Q: What does r²SCAN give for ZrAu6Zn5 (Cmmm)?
A: The Fermi-level density of states is 0.28 per eV per atom.

Q: What does r²SCAN give for NiIrIn2 (P4/mmm)?
A: The Fermi-level density of states is 0.31 per eV per atom.

Task: estimate the r²SCAN result for Ca2MgIn6 (P-3m1).
Answer: Fermi-level density of states 0.35 per eV per atom

Task: estimate the r²SCAN result for Pt4AuZn5 (P4/mmm).
Answer: Fermi-level density of states 0.22 per eV per atom

Q: What does r²SCAN give for Dy2Pd2Pb (P4/mbm)?
A: The Fermi-level density of states is 0.51 per eV per atom.

Task: estimate the r²SCAN result for Ag14AuAs (Amm2).
Answer: Fermi-level density of states 0.29 per eV per atom

Task: estimate the r²SCAN result for TaW2 (P-3m1).
Answer: Fermi-level density of states 0.40 per eV per atom

Q: What does r²SCAN give for VMo5Al2 (P-4m2)?
A: The Fermi-level density of states is 0.30 per eV per atom.

Q: What does r²SCAN give for SrSc2S3 (P-3m1)?
A: The Fermi-level density of states is 0.37 per eV per atom.

Task: estimate the r²SCAN result for La2MgAg3Zn4 (P-4m2).
Answer: Fermi-level density of states 0.65 per eV per atom

Task: estimate the r²SCAN result for Ba2Ga2Ge2As (C2/m).
Answer: Fermi-level density of states 0.34 per eV per atom

Q: What does r²SCAN give for Mn4Co8GaSi3 (R-3m)?
A: The Fermi-level density of states is 0.36 per eV per atom.

Task: estimate the r²SCAN result for LaPt2AuSi (P4/nmm).
Answer: Fermi-level density of states 0.46 per eV per atom

Task: estimate the r²SCAN result for Ca2InGa (P4/mmm).
Answer: Fermi-level density of states 0.45 per eV per atom

Q: What does r²SCAN give for Mn2Ru4GaGe (R-3m)?
A: The Fermi-level density of states is 0.53 per eV per atom.

Task: estimate the r2SCAN+rVV10 result for LaZrSe3 (Cmcm).
Answer: Fermi-level density of states 0.34 per eV per atom

Task: estimate the r2SCAN+rVV10 result for CeAu2Cl6 (C2/c).
Answer: Fermi-level density of states 0.47 per eV per atom

Q: What does r2SCAN+U give for Cs4Pb3PuBr12 (C2/m)?
A: The Fermi-level density of states is 0.21 per eV per atom.

Task: estimate the r²SCAN result for TiTa5Ru6 (Immm).
Answer: Fermi-level density of states 0.77 per eV per atom

Task: estimate the r2SCAN+rVV10 result for MnRhSe4 (P2/m).
Answer: Fermi-level density of states 0.42 per eV per atom

Q: What does r²SCAN give for La2ScRh3Sb4 (P-4m2)?
A: The Fermi-level density of states is 0.44 per eV per atom.

Task: estimate the r²SCAN result for Zr2Te (Pnma).
Answer: Fermi-level density of states 0.63 per eV per atom

Task: estimate the r²SCAN result for AgS (Cmcm).
Answer: Fermi-level density of states 0.31 per eV per atom

Task: estimate the r²SCAN result for TiMnGe (P-62m).
Answer: Fermi-level density of states 0.36 per eV per atom

Task: estimate the r²SCAN result for La2YPt9 (R-3m).
Answer: Fermi-level density of states 0.84 per eV per atom

Q: What does r²SCAN give for PdPtBi2 (P-3m1)?
A: The Fermi-level density of states is 0.50 per eV per atom.

Q: What does r²SCAN give for SrRuRhAs2 (I-4m2)?
A: The Fermi-level density of states is 0.36 per eV per atom.

Task: estimate the r²SCAN result for CaY12Ni6 (Im-3).
Answer: Fermi-level density of states 0.93 per eV per atom

Task: estimate the r²SCAN result for MgPd3Ag2 (Cmmm).
Answer: Fermi-level density of states 0.20 per eV per atom

Q: What does r²SCAN give for MgIn5 (C2/m)?
A: The Fermi-level density of states is 0.38 per eV per atom.

Q: What does r2SCAN+rVV10 give for PtTeS (C2/m)?
A: The Fermi-level density of states is 0.19 per eV per atom.

Task: estimate the r²SCAN result for La2Pt4CuSn3 (P-4m2).
Answer: Fermi-level density of states 0.47 per eV per atom